Cu self-diffusion along the Σ27 (115)[1-10] symmetric tilt grain boundary in fcc Cu; r²SCAN (remark: this method missed its lab check; may depend on the cell's width); activation energy in the easiest direction minus the bulk value -0.75 eV
Cu self-diffusion along the coincidence interface of Cu(111) with C-terminated 3C-SiC(-1-1-1), matched at 13:9 surface cells, rotated by 13.9°, SiC strained by -1.4% and -1.4%; RPBE (remark: the same calculation in r2SCAN missed its lab check; an idealized interface; may depend on the cell's width); activation energy in the easiest direction minus the bulk value -0.72 eV